- Mo3AlGa2Sb3 [Fmm2], -1.6% biaxial strain in the (100) plane: PBEsol (remark: without LO-TO splitting) ω_max(Γ) 344 cm⁻¹
- PbGeSTe [Cm, #8]: r²SCAN (remark: without LO-TO splitting) ω_max(Γ) 267 cm⁻¹
- Ca4Zr3PbO12 [Im-3m]: BEEF-vdW (remark: without LO-TO splitting) ω_max(Γ) 807 cm⁻¹
- Si3Ni2 [Immm], on the lattice of Al3Ni2: r²SCAN (remark: without LO-TO splitting) ω_max(Γ) 275 cm⁻¹
- HgZn4Te4S [I-4, #82]: PET-MAD-S 1.6 (machine-learned potential) (remark: without LO-TO splitting) ω_max(Γ) 277 cm⁻¹
- CrFeCoGe [F-43m, #216]: PBEsol (remark: doubtful; without LO-TO splitting) ω_max(Γ) 272 cm⁻¹
- In4GaP2Sb3 [R3m, #160], +2.4% biaxial strain in the (0001) plane: r²SCAN (remark: without LO-TO splitting) ω_max(Γ) 304 cm⁻¹
- Ir2CuZn [P4mm, #99]: MACE-MPA-0 (machine-learned potential) (remark: without LO-TO splitting) ω_max(Γ) 199 cm⁻¹
- CV2 [P-3m1], +1.8% shear strain between [0001] and [1-100]: PBEsol (remark: without LO-TO splitting) ω_max(Γ) 705 cm⁻¹
- CaB2SiO6 [R-3], +1% biaxial strain in the (11-20) plane: PBEsol (remark: without LO-TO splitting) ω_max(Γ) 1243 cm⁻¹
- YScC [P2/m, #10]: PET-OMat-S (machine-learned potential) (remark: without LO-TO splitting) ω_max(Γ) 507 cm⁻¹
- ordered Ba0.25Ca0.75Ge2 [R32, #155], -3% uniaxial strain along [0001]: PBEsol (remark: without LO-TO splitting) ω_max(Γ) 253 cm⁻¹
- In2C3 [C2/m, #12]: PBEsol (remark: without LO-TO splitting) ω_max(Γ) 1746 cm⁻¹
- CaPbF6 (calcium hexafluoroplumbate) [Fm-3m, #225], at 8 GPa: PBEsol (remark: without LO-TO splitting) ω_max(Γ) 659 cm⁻¹
- Nb5Pb [Cmmm, #65]: PBEsol (remark: without LO-TO splitting) ω_max(Γ) 236 cm⁻¹
- SrLa2Se2F4 [I4/mmm]: r²SCAN (remark: without LO-TO splitting) ω_max(Γ) 371 cm⁻¹